With r²SCAN+rVV10, we obtain for 5-atom Pt cluster on the Al(111) surface (lowest-energy 2D structure, lying flat) a smallest Pt-Pt separation within the cluster of 2.71 angstrom, a nearest-neighbour distance to surface Al of 2.34 angstrom, a Σm_Hirshfeld over the cluster atoms (spin only) of 0.0 μ_B and a cluster–support adhesion energy, E_adh (gas-phase cluster fixed in the adsorbed geometry as reference, positive for binding) of 21.69 eV.
Calculations on the gas-phase dissociative ionization e⁻ + Ta(NtBu)(NEt2)3 → Ta(NEt2)3 + NtBu⁺ (rearranged) + 2 e⁻ with B2GP-PLYP-D3(BJ)//ωB97X-D3(BJ) (remark: not checked against measurements) yield a 0 K thermochemical limit for the reaction of 12.53 eV.
Calculations on Ru(0001) with adsorbed CH3C(C)C with rev-vdW-DF2 (remark: this method missed its lab check) yield a formation energy (reference species: CH4(g), H2(g)) of 3.59 eV.
Calculations on IrZr [Cmcm, orthorhombic] (J ∥ [10-1] on (101), single crystal, Fuchs-Sondheimer-type diffuse surfaces with p = 0) with r²SCAN + a Boltzmann size-effect model (remark: not checked against measurements; its bulk resistivity comes from a calculation that missed its lab check) yield a 295 K resistivity of a square nanowire, 5 nm × 5 nm cross-section of 42.8 μΩ·cm, a 295 K resistivity of a square nanowire, 10 nm × 10 nm cross-section of 27.5 μΩ·cm and a 295 K resistivity of a square nanowire, 20 nm × 20 nm cross-section of 19.5 μΩ·cm.
With HSE06, we obtain for interstitial O in amorphous In-Ga-Zn oxide (In:Ga:Zn = 1:4:1) (at a site where it rests at charge 0 as a peroxide ion, with O bonded to Ga at 2.06 Å, In at 2.26 Å, Zn at 2.29 Å, and O bonded to Ga at 1.97 Å, In at 2.17 Å) (remark: a learned potential made the glass; not checked against measurements, and a related check on crystals missed; one site in one model) a transition level (0/2−) above E_v of 2.07 eV.
Calculations on a pair of neutral Zn and Cs atoms in vacuum (lowest state identified, spin-unrestricted SCF) with scalar-relativistic r²SCAN yield an expectation value of the total spin-squared operator S² at r = 1.3 Å of 0.77, an expectation value of the total spin-squared operator S² at r = 1.4 Å of 0.77, an expectation value of the total spin-squared operator S² at r = 1.5 Å of 0.76, an expectation value of the total spin-squared operator S² at r = 1.6 Å of 0.76, an expectation value of the total spin-squared operator S² at r = 1.8 Å of 0.76 and an expectation value of the total spin-squared operator S² at r = 2 Å of 0.76.
With ωB97X-D3(BJ), we obtain for the transition state of the gas-phase abstraction Ir(MeCp)(cod) + H → Ir(cyclo[C(CH2)CHCHCHCH])(cod) + H2 (doublet path; cod: 1,5-cyclooctadiene) an imaginary-mode wavenumber (magnitude) of 1488 cm-1, a net charge of the first reactant fragment from Hirshfeld population analysis of 0.02 e and a net unpaired spin population on the atoms from the first reactant of 0.56.
With LDA on r²SCAN+rVV10 geometries, we obtain for a freestanding ZrO2 membrane with (011) faces and 8 cation layers, derived from the polar oIII polymorph (Pca2_1) (polar along c, unpassivated, lateral cell optimized, areas and face polarities as cut) (remark: not checked against measurements; the film left that phase as it relaxed, and what it became depends on the search) a surface excess energy per unit area relative to the parent crystal, averaged over both sides of 1.093 J/m2, an energy above the bulk monoclinic (P21/c) polymorph of 362.6 meV per cation and a vacuum level difference between the polar faces (positive minus negative) of 0.00 eV.